First-principles data

Compound	Case	Functional	Remark	Shortest V-Mo distance from the solute [Å]	Bader charge of the V solute [e]	Hirshfeld magnetic moment of the V solute [μB]	Voronoi volume of the V solute [Å³]
V at the Mo(110)/TiN(111) coincidence interface with Ti-terminated TiN	preferred site, area per solute 0.98 nm², surface cell ratio 14:13, relative rotation 0.8°, residual TiN strain 0.2% / -2.7%	DFT (r2SCAN)	an idealized interface, with no sites tried inside the TiN	2.64	0.75	0.00	15.3